Simulation summary

crystal & space group & case & method & remark & result \\
\hline
substitutionally W-doped Zn2SnO4 (P4122) (12.5% of Zn sites, 3.1×10²¹ cm⁻³) & - & neutral dopants periodically arranged on sites of symmetry 2 with 6-fold oxygen coordination, undoped lattice constants from r2SCAN, SOC omitted & HSE06 on r2SCAN geometries & not checked against measurements; one dopant per cell can't show mixed charge states & number of free electrons per dopant 1 \\
reaction Ni(iPr-amd)2* → Ni(CH3CH(CH2)NC(CH3)NCH(CH3)CH3)(iPr-amd)* + H* on Ni/Si-terminated NiSi(010) (axes b < a < c) & - & iPr-amd: N,N'-diisopropylacetamidinate & RPBE//rev-vdW-DF2 & this method puts whole depositions too far uphill; the surface itself rearranges; may include a sideways shift of the top layer, which this method favours & reaction energy (each species adsorbed separately) -1.18 eV \\
cubic boron nitride & - & Zr_B, uncharged, spin magnetic moment 1 μ_B & hybrid DFT (HSE06) & from a small supercell, whose images affect the defect strongly & distance from Zr to N (the 2 nearest N) 1.89 Å; distance from Zr to N (the 3rd to 4th nearest N) 1.97 Å \\
elementary step MoO2F2* → MoOF2* + O* on Si-covered Mo(110) with 10.7 preadsorbed Si atoms per nm² & - & A = 1.12 nm² & optB88-vdW//rev-vdW-DF2 & the same calculation in rev-vdW-DF2 missed its lab check on clean surfaces' barriers; the surface itself rearranges; an adsorbed state may be short-lived; the barrier may be too high, as the path starts above the reactants' lowest state & activation barrier from the adsorbed reactant 1.13 eV \\
normal-density SiO2 continuous random network generated by bond switching & - & reaction Si-O + HBr → Si-Br + H-O of one molecule with one Si-O bond, after reaction at a typical 1.6 Å bond between the Si under attack (4 O neighbors) and the leaving O (2 Si neighbors, bond angle 155°) & r2SCAN+rVV10 & the glass is a bond-switching model; the attacked bond doesn't fully break & Bader charge of the attacked Si 3.19 e; Bader charge of the leaving O -1.52 e; Bader charge of the molecule's Br -0.69 e; Bader charge of the transferred H 0.68 e \\
YAG garnet & - & Cu_Y & hybrid DFT (HSE06) & this method missed its lab check on levels & zero phonon line (hole capture at charge -2) 4.01 eV; relaxation energy (hole capture at charge -2) 1.30 eV; mean phonon energy (hole capture at charge -2) 56 meV; lower bound on the Huang Rhys factor (hole capture at charge -2) 23.2; classical barrier to nonradiative capture (hole capture at charge -2) 1.41 eV; emission peak if radiative (hole capture at charge -2) 2.71 eV \\
amorphous In-Ga-Zn-O (In:Ga:Zn = 2:1:2) & - & In atom (neighbours O at 2.03, 2.07, 2.08 and 2.13 Å; nearest metal In at 3.08 Å; 2.61 Å from the defect) at an O vacancy (charge +2; the missing O was bonded to 1 In and 3 Zn; nearest metals Zn at 1.9 Å, Zn at 2.4 Å, Zn at 2.4 Å, In at 2.6 Å and Zn at 3.1 Å) & r2SCAN ΔSCF & not checked against measurements; a learned potential made the glass; without the cell's charged background, about 0.2 eV higher per unit of positive charge & core-level In 3d binding-energy shift (relative to its element's mean in the defect-free film) 1.03 eV \\
amorphous In-Ga-Zn-O (In:Ga:Zn = 3:1:1) & - & In atom (bonded to 5 O; 3.99 Å from the defect) at an O vacancy holding one H (charge -1; as H on metal; the missing O was bonded to 4 In; nearest metals In at 2.2 Å, In at 2.3 Å, In at 2.5 Å, In at 2.6 Å and Ga at 3.5 Å) & LAK on r2SCAN geometries & such values missed their lab check, which had only other elements; a learned potential made the glass; it may ionize in a larger cell; metals trap two of the electrons, and in HSE06 such forms are almost never as stable as charge +1 & quadrupole coupling C_Q of ¹¹⁵In 165 MHz \\
CH3 adsorbed on Si-terminated CoSi2(111) precovered with 1.3 iPr-amd per nm² & - & 1.49 nm² cell, iPr-amd: N,N'-diisopropylacetamidinate & RPBE//rev-vdW-DF2 & the same calculation in rev-vdW-DF2 missed its lab check on clean surfaces & adsorption energy (negative if bound) -1.65 eV \\
originally adsorbate-free Si(111) in the (2×2) adatom/rest-atom reconstruction, with 3.9 Br nm⁻² added by adsorption & - & removal of one surface atom as SiBr2(g), cell area 1.53 nm² & r2SCAN+rVV10 & not checked against measurements; an upper bound & removal energy (at the easiest site found, with any ligands taken from the surface) 4.26 eV \\
reaction BH3* + F* → BH2* + HF* on Rh(111) precovered with 11.9 F per nm² & - & A = 1.01 nm² & RPBE//rev-vdW-DF2 & an adsorbed state may be short-lived; only an estimate, as no saddle converged & reverse activation barrier from the separately adsorbed products 2.81 eV \\
TiTaN2 & I41/amd & Sn on Ti's site, an ordered alloy & DFT (r2SCAN) & not checked against measurements & solution energy (against bulk Sn and bulk Ti) 6.56 eV \\